DFT results

At the r2SCAN level, orthorhombic ZrSi2C3 in Imm2 shows a length of lattice vector a of 3.211 angstrom, a b of 9.925 angstrom, a c of 4.569 angstrom, a theoretical density of 4.183 g/cm^3 and a mean nearest-neighbour distance of 1.930 angstrom.
At the MACE-MPA-0 (machine-learned potential) level, orthorhombic distrontium stannate (Sr2SnO4) in Cmce (under an applied pressure of 5 GPa) (remark: without LO-TO splitting) shows a highest-frequency Γ mode without LO–TO splitting of 766 1/cm.
At the r2SCAN level, rhombohedral Hf2V3Mn in R-3m shows a theoretical density of 10.07 g/cm^3, a mean nearest-neighbour distance of 2.603 angstrom, a length of lattice vector a of 5.238 angstrom, a c of 11.75 angstrom and an average of the 6 shortest interatomic distances from the V site of 2.571 angstrom.
According to HISS, MnAlPb in I4mm (remark: doubtful: it relaxed to a cell whose proportions differ from the given one's by over 8%) has a density of electronic states g(E) within roughly 0.2 eV on either side of the Fermi level of 0.358 states/eV per atom, a near-E_F spin polarization of 4.04 % and a max. atomic spin moment m_s of 4.438 μB.
According to HISS, tetragonal KAuO in I4/mmm has a Debye temperature from elastic wave velocities of 186.1 K.
At the vdW-DF-cx level, CuCNTe in R3m shows an atomic volume of 23.8 Å3/atom.
At the r2SCAN level, monoclinic Sc5GaN6 in Cm shows a largest normal-mode wavenumber at the simulation cell's Brillouin-zone center of 619.7 1/cm and a ΔE_mix vs. F-43m GaN and F-43m ScN of 38.50 meV per atom.
At the HSE06 level, rhombohedral GaAl4N2As3 in R3m (ε_biax = -0.75% in the (0001) plane) shows a calculated VBM–CBM gap of 0.00 eV.
According to PBEsol, Sr3CaF8 in I4/mmm (remark: without LO-TO splitting) has a highest-frequency Γ mode without LO–TO splitting of 360 1/cm.
At the PET-MAD-S 1.6 (machine-learned potential) level, trigonal MgHg2Zn3S6 in P3m1 (under an applied pressure of 2 GPa) shows a lowest zone-center optical phonon frequency (negative if imaginary) of 18.89 1/cm.
At the HSE06 level, KRhTe2 in R-3m shows a lowest zone-center optical phonon frequency (negative if imaginary) of 83.78 1/cm.
At the MACE-MPA-0 (machine-learned potential) level, ScTiFe2Re2 in Imm2 shows a Debye temperature from elastic wave velocities of 353.3 K.
According to optB86b-vdW, orthorhombic Al3BP3As in Pmm2 (ε_biax = +1.5% in the (001) plane) has a calculated E_g^dir of 0.752 eV.
According to HSE06, orthorhombic MoPt in Pmma (-0.5% strain applied along the [001] axis) (remark: without LO-TO splitting) has a highest-frequency Γ mode without LO–TO splitting of 232 1/cm.
At the LDA level, Ba2P in I41/amd shows a calculated VBM–CBM gap of 0.00 eV.
According to MACE-MPA-0 (machine-learned potential), orthorhombic WAl3 in Pmm2 has an E_f of -0.07 eV/atom.